Computed values

Within r2SCAN+rVV10, a free-standing (112) film of 8 cation layers cut from tetragonal (P42/nmc) HfO2 (indexed on a 3.6 × 3.6 × 5.2 Å cell, with 1 × (O replaced by NH) on each face per 36 Å² cell) (remark: not checked against measurements; it may have no barrier to the lower form; only metastable) is found to have an effective coordination number in cation layer 1 from the surface, averaged over both faces of 5.4, an effective coordination number in cation layer 2 from the surface, averaged over both faces of 6.1, an effective coordination number in cation layer 3 from the surface, averaged over both faces of 7.0 and an effective coordination number in cation layer 4 from the surface, averaged over both faces of 6.4.

Within r2SCAN+rVV10, an unsupported (110) nanosheet comprising 6 cationic layers of t-Hf₀.₅Zr₀.₅O₂ (P42/nmc) (Miller indices referred to a 3.6 × 3.6 × 5.2 Å cell, alternating Hf and Zr planes, 3 H₂O adsorbed per 26 Å² cell on each surface) (remark: not checked against measurements; some molecules are loosely bound and turn easily; sensitive to the arrangement of H) is found to have an effective CN in cation plane 1, counted from the surface of higher vacuum energy of 7.7, an effective CN in cation plane 2, counted from the surface of higher vacuum energy of 6.3, an effective CN in cation plane 3, counted from the surface of higher vacuum energy of 6.8, an effective CN in cation plane 4, counted from the surface of higher vacuum energy of 6.8, an effective CN in cation plane 5, counted from the surface of higher vacuum energy of 6.3 and an effective CN in cation plane 6, counted from the surface of higher vacuum energy of 7.7.